{"compound": "tetragonal Ru2Ge3", "system": "+1.5% equibiaxial strain in (001), other strain components zero", "method": "mBJ", "remark": "doubtful: the gap is so narrow that the bands may be inverted", "hole effective mass (harmonic mean over directions) [m₀]": 0.284}